formula & system & functional & remark & result \\
\hline
Sn on Ga's site with added H near the interface of amorphous Al2O3 on amorphous InGa3Zn2O8 & 0.7 Å into the amorphous InGa3Zn2O8 from interface 1 & HISS & one site in one model; includes a wider rearrangement of the stack; not checked against measurements & binding energy of H relative to a free H atom (positive if bound), Fermi level at the CBM of amorphous InGa$_{3}$Zn$_{2}$O$_{8}$ 2.75 eV \\
oxygen-vacancy–hydrogen complex near the interface of an amorphous Al$_{2}$O$_{3}$ film on amorphous InGaZnO$_{4}$ & within non-crystalline InGaZnO$_{4}$, 6.6 Å from interface no. 2 & HSE & one site in one model; includes a wider rearrangement of the stack; the passivant doesn't stay bonded at the defect; not checked against measurements & dissociation energy for release of a free H atom, defect charge q = +1 in both initial and final states 3.13 eV; binding energy of H relative to a free H atom (positive if bound), Fermi level at the CBM of amorphous InGaZnO$_{4}$ 2.76 eV \\
V_O + H near the interface of a-SiO$_{2}$ on a-InGaZnO$_{4}$ (model 2) & within non-crystalline SiO$_{2}$, 0.4 Å from interface no. 1 & HSE & one site in one model; includes a wider rearrangement of the stack; the passivant doesn't stay bonded at the defect; an unsure charge correction; its depth differs with its charge; not checked against measurements & binding energy E$_{b}$ referenced to an isolated H atom, positive for a bound state, for the Fermi level at the valence band maximum of amorphous InGaZnO$_{4}$ 6.16 eV; energy required to remove the H atom to a free atom, with the Fermi level at midgap of amorphous InGaZnO$_{4}$ 4.85 eV \\
carbon dangling bond (three silicon neighbors) with added hydrogen near the interface between SiO$_{2}$ and the polar faces of 4H-SiC & 0.9 Å from the SiO$_{2}$/4H-SiC(000$\bar{1}$) C-face interface (interface 2), on the 4H-SiC side & HISS & one site in one model; a lower structure may be missing; the same calculation in HSE06 missed its lab check & dissociation energy for release of a free H atom, defect charge q = 0 in both initial and final states 4.45 eV; H binding energy E$_{b}$ (vs. free atom, positive = bound, E$_{F}$ at the 4H-SiC VBM) 4.45 eV; H binding energy relative to the gas-phase atom (positive when bound, E$_{F}$ midway between the VBM and CBM of 4H-SiC) 4.45 eV; BE w.r.t. free H atom (positive = bound, E$_{F}$ at 4H-SiC CB edge) 3.08 eV \\
In_Si + H near the SiO$_{2}$/Si(001) interface & 3.6 Å on the silicon side of interface no. 1 & HSE & one site in one model; not checked against measurements & dissociation energy for release of a free H atom, defect charge q = 0 in both initial and final states 2.41 eV; H binding energy with respect to the isolated atom, Fermi energy at the valence-band edge of Si (positive if binding is favourable) 2.41 eV; energy gained on binding a free hydrogen atom when the Fermi level lies at silicon mid-gap 2.08 eV; E$_{bind}$ (isolated H atom reference, E$_{F}$ = E$_{CBM}$(Si), > 0 if bound) 1.51 eV \\
oxygen-vacancy–hydrogen complex near the interface of an amorphous HfO$_{2}$ film on amorphous InGa$_{3}$Zn$_{2}$O$_{8}$ & within non-crystalline InGa$_{3}$Zn$_{2}$O$_{8}$, 0.7 Å from interface no. 2 & HISS & one site in one model; a lower structure may be missing; the passivant doesn't stay bonded at the defect; a nearby site is lower; a lower state of another sort isn't counted; includes a wider rearrangement of the stack; its depth differs with its charge; not checked against measurements & binding energy E$_{b}$ referenced to an isolated H atom, positive for a bound state, for the Fermi level at the valence band maximum of amorphous InGa$_{3}$Zn$_{2}$O$_{8}$ 5.83 eV; energy required to remove the H atom to a free atom, with the Fermi level at midgap of amorphous InGa$_{3}$Zn$_{2}$O$_{8}$ 3.93 eV \\